Simulation summary

## monoclinic Mo₃SeS₃Te₂ (Cm)
DFT-HSE06 results
remark: doubtful: it includes the strain energy of another functional's geometry
formation energy referenced to the Cm phases of Mo₃S₄Te₂ and Mo₃Se₄Te₂: 13.13 meV/atom